Calculations on the tetragonal InBi3Te4(100) surface (I4/mmm, No. 139) (6.4 Å film) with SevenNet-l3i5 (machine-learned potential) yield a surface energy γ of 0.1 J m-2. Calculations on the (010) surface of Ag2In (Pnma) (8.4 Å film) with GGA-PBEsol yield a surface energy γ of 0.9 J m-2. With MACE-MPA-0 (machine-learned potential), we obtain for the (100) surface of MoNi8 (I4/mmm) (3.7 Å film) a surface energy γ of 2.3 J m-2. With PET-OMAD-S (machine-learned potential), we obtain for the rhombohedral SrTiSb2(11-20) surface (R-3m, No. 166) (6.2 Å film) a surface energy γ of 0.7 J m-2. With HSE, we obtain for the rhombohedral Y4SeS2(11-20) surface (R-3m, No. 166) (9.6 Å film) (remark: doubtful: it includes the strain energy of another functional's geometry) a surface energy γ of 1.1 J m-2. With MACE-MPA-0 (machine-learned potential), we obtain for the rhombohedral La2PtAl(11-20) surface (R3m, No. 160) (11.3 Å film) a surface energy γ of 0.9 J m-2. With r²SCAN, we obtain for the orthorhombic Au4CuGa(100) surface (Cmmm, No. 65) (8.3 Å film) a surface energy γ of 1.0 J m-2. Calculations on the tetragonal CaTiIr2Ge(100) surface (I-4m2, No. 119) (4.0 Å film) with HSE (remark: doubtful: it includes the strain energy of another functional's geometry) yield a surface energy γ of 1.5 J m-2.